Within GGA-PBEsol, EuLuO2(OH)2 in P21/m, No. 11 is found to have an energy to promote an f electron to empty band states (Hubbard-I limit) of 7.9 eV.
EuOF in R-3m was studied in GGA-PBEsol, where its energy to promote an f electron to empty band states (Hubbard-I limit) equals 8.4 eV.